First-principles data

Task: estimate the DFT (PBEsol) result for Ti2N2S (Cmc21) (-1% uniaxial strain along [001]).
Answer: calculated band gap E_g 1.33 eV

Q: What does SevenNet-l3i5 (machine-learned potential) give for NbIr3Ga2 (P4/mmm) (at 5 GPa)?
A: The single-crystal elastic constant C44 is 45.11 GPa, the Poisson's ratio ν_H in the Hill approximation is 0.404, the longitudinal wave velocity of the polycrystalline aggregate is 4.591 km s⁻¹, the speed of sound (shear waves, polycrystal) is 1.839 km s⁻¹ and the Debye characteristic temperature from elastic data is 252.7 K.

Q: What does DD-r2SCANH give for YAl₃N₄ (R3m, #160)?
A: The calculated band gap E_g is 4.22 eV.

Q: What does PET-OMAD-S+D3(BJ) (machine-learned potential) give for Sb₄Se₃ (R-3m, #166)?
A: The Hill-averaged shear modulus G_H is 19.17 GPa, the Hill-averaged Young's modulus is 50.82 GPa, the single-crystal elastic constant C11 is 74.75 GPa, the single-crystal elastic constant C12 is 29.42 GPa, the single-crystal elastic constant C13 is 43.09 GPa and the single-crystal elastic constant C33 is 56.91 GPa.